Calculated properties

With r2SCAN+rVV10, we obtain for the reaction O-[C3H9Si]* + HfCp(OMe)3 → O-Hf(C5H5)(OMe)2* + [C3H9Si]OMe (HfCp(OMe)3 = (cyclopentadienyl)trimethoxohafnium) at a full inhibitor layer of (dimethylamino)trimethylsilane (bound by SiMe3(NMe2) + H* → SiC3H9* + C2H7N; 2.5 per nm²) on amorphous HfO2 with 6.7 OH per nm² (1.19 nm² cell) (remark: not checked against measurements; from a constrained structure, not a true saddle; one patch of a glass that a learned potential made) an energy of the transition state with respect to the separated reactants of 0.30 eV and a barrier height measured from the adsorbed state of 1.20 eV.